Computed values

r2SCAN predicts that orthorhombic MoWB2 (Amm2, no. 38) has a mean Bader charge (W) of 0.81 e, a mean Bader charge (Mo) of 0.75 e and a mean Bader charge (B) of -0.78 e.
r²SCAN+rVV10 predicts that Y8PtGe3Te4 (R-3m) has a mean Bader charge (Y) of 1.74 e, a mean Bader charge (Pt) of -2.06 e, a mean Bader charge (Ge) of -2.09 e and a mean Bader charge (Te) of -1.40 e.
r2SCAN gives orthorhombic Zn3NiSr (Cmcm, no. 63) a mean Bader charge (Sr) of 1.29 e, a mean Bader charge (Ni) of -0.46 e and a mean Bader charge (Zn) of -0.28 e.
r2SCAN gives rhombohedral Fe2CuS4 (R3m, no. 160) a mean Bader charge (Cu) of 0.59 e, a mean Bader charge (Fe) of 1.03 e and a mean Bader charge (S) of -0.67 e.
r2SCAN gives trigonal ZnRh3Sc2 (P-3m1, no. 164) a mean Bader charge (Sc) of 1.57 e, a mean Bader charge (Rh) of -1.12 e and a mean Bader charge (Zn) of 0.21 e.
r2SCAN gives monoclinic ZnAu4Mg2 (C2/m, no. 12) a mean Bader charge (Mg) of 1.62 e, a mean Bader charge (Au) of -0.94 e and a mean Bader charge (Zn) of 0.51 e.
r²SCAN+rVV10 gives orthorhombic TaAgRb2S4 (Fddd, no. 70) a mean Bader charge (Rb) of 0.84 e, a mean Bader charge (Ag) of 0.32 e, a mean Bader charge (Ta) of 2.00 e and a mean Bader charge (S) of -1.00 e.
r²SCAN+rVV10 predicts that orthorhombic Li2FrAs (Pmmn, no. 59) has a mean Bader charge (Fr) of 0.65 e, a mean Bader charge (Li) of 0.85 e and a mean Bader charge (As) of -2.35 e.